According to r2SCAN, Mo$_{2}$S$_{4}$V (C2/m) (remark: not the ground state) has a mean bond length at the Mo site for 6-fold coordination of 2.479 Å.

According to r2SCAN+D3(BJ), Re2MoS3Se2Te (Cm) has a mean bond length at the Mo site for 6-fold coordination of 2.476 Å and a mean bond length at the Re site for 6-fold coordination of 2.497 Å.

According to r2SCAN+D3(BJ), Mo$_{2}$S$_{8}$SnTi (P2/m) has a mean bond length at the Mo site for 6-fold coordination of 2.447 Å.

At the PBEsol level, β-MoO3 (P21/c) shows a mean bond length at the Mo site for 6-fold coordination of 1.937 Å.

According to r2SCAN, Mg2Sc2MoWO8 (C2/m) (remark: not the ground state; doubtful: the cells may be in different spin or electronic states, so their differences needn't come from the stated change) has a mean bond length at the Mo site for 6-fold coordination of 2.140 Å and a mean bond length at the W site for 6-fold coordination of 2.120 Å.